First-principles data

Compound, Space group, Case, Functional, Remark, Result, measured
orthorhombic NbMnP(010) slab, "Pnma, #62", 7.1 Å thick, PBEsol, -, work function 4.43 eV, -
Hg4SnGeSe8, C2, "neutral Hg-on-Se antisite (site 2 of 4), 28-atom cell, from the pure elements", PET-OMat-S (machine-learned potential), -, defect formation energy 1.06 eV, -
rhombohedral BiSbSeTe2, "R3m, #160", "nanosheet, layer number N = 1", PBE+D3(BJ), -, cleavage energy 0.45 J/m2, -
monoclinic InGaAl2N4, "Cm, #8", "aluminum-site silicon (site 2 of 4), site fraction 1/8", PBEsol, -, energy of substitution 1.75 eV, -
tellurium-I, -, -, PBE+D3(BJ), -, calculated Eg 0.00 eV, band gap = 0.34 eV (direct)
lautite (CuAsS), "Pnma, #62", "(001) facet, 8.2 Å thick", PBEsol, -, specific surface energy 1.16 J/m2, -
rock-salt stannous selenide(001) slab, "Fm-3m, #225", 9.0 Å thick, r2SCAN, -, mean nearest-neighbor separation 2.898 Å; slab thickness between the outermost nuclei 5.808 Å; closest atom–atom distance 2.891 Å, -
orthorhombic PtNiGeSi, "Pmc2_1, #26", -, PBEsol, -, DOS near EF (about ±0.2 eV) 0.258 states/eV per atom, -
Ca2SnGe, Amm2, "(010) surface, 9.4 Å film", PBE, -, mean nearest-neighbor separation 2.922 Å; slab thickness between the outermost nuclei 7.318 Å; closest atom–atom distance 2.696 Å, -
tetragonal PbSnO2, "P4mm, #99", "nanosheet, thickness of 4 layers", rev-vdW-DF2, -, mean nearest-neighbor separation 2.273 Å; separation of the outermost nuclei along the surface normal 17.50 Å; average interlayer distance d 5.038 Å, -
monoclinic MgH4ZnO4, "P2/m, #10", "nanosheet, thickness of 2 layers", PBE+D3, -, calculated lowest direct bandgap 2.678 eV, -
Ti2CN, R-3m, "(10-10) surface, 4.3 Å film", PBE, -, DOS near EF (about ±0.2 eV) 0.551 states/eV per atom, -
orthorhombic In2Al2P3As, "Cmm2, #35", -, GFN1-xTB (tight binding), -, bulk modulus K 68 GPa, -
ScInO3, R-3, -, LDA, -, CBM effective mass 0.43 m0, -
wurtzite aluminium nitride, -, "neutral vacancy on the aluminum sublattice, supercell size: 36 atoms", HSE06@PBE, -, calculated max. energy gap near EF 3.209 eV; calculated HOMO-LUMO energy gap ΔEHL 0.857 eV; total magnetic moment per cell 3 Bohr magnetons; largest atomic spin magnetic moment 0.221 Bohr magnetons, undoped AlN (P63mc): band gap = 6.28 eV
rutile VO2, P42/mnm, -, RPBE, -, calculated Eg 0.00 eV, "VO2 (phase not stated): optical gap = 0.6 eV (semiconducting low-temperature phase, approximate, gradual absorption edge, optical absorption)"
orthorhombic MgZnF4(100) slab, "Cmmm, #65", 10.1 Å thick, PBEsol, -, EA 4.72 eV, -
SrCa2F6, -, "(110) film, about 10 Å thick ({111} on the underlying cubic axes), with Cl for the outermost F", PBE, -, EA 3.03 eV, -
MoRe3S4Te4, R3m, "neutral S vacancy (next to 3 Re), 24-atom cell", PBEsol, -, DOS near EF (about ±0.4 eV) 0.413 states/eV per atom, -
monoclinic SnGe3Si2N8, "Pm, #6", "neutral vacancy on the nitrogen sublattice (site 2 of 8), 28-atom cell, μi = μi(pure element)", PBEsol, -, defect formation energy 2.10 eV, -
ReRh, -, "film, in (110) orientation,, approx. thickness: 10 Å, orientation: {100} (parent cubic basis), substitution: Co for outermost Rh", PBE, -, work function 4.65 eV, -
ZnSnBr6, -, "tin-site aluminum in a sheet, site fraction 1/4", PBE+D3(BJ), doubtful: it includes the strain energy of another functional's geometry, energy of substitution -0.40 eV, -
cubic palladium diselenide, "Pa-3, #205", "palladium-site gold, site fraction 1/8", PBEsol, -, DOS near EF (about ±0.4 eV) 0.561 states/eV per atom, -
trigonal Ga4TeSe3, "P3m1, #156", -, PET-OMat-S+D3(BJ) (machine-learned potential), -, mean atomic volume 25.8 A^3/atom, -